First-principles data

AlCl3 adsorbed on β-Si3N4(0001) with 6.0 OH and 6.0 NH per nm², coverage 0.67 per nm², intact
functional: RPBE-D3//r²SCAN+rVV10
remark: not checked against measurements; counts from the monomer, though the vapour can be largely dimers; the surface is metastable, as it has a lower form; a bond of the surface opens
adsorption energy (negative if bound): -1.89 eV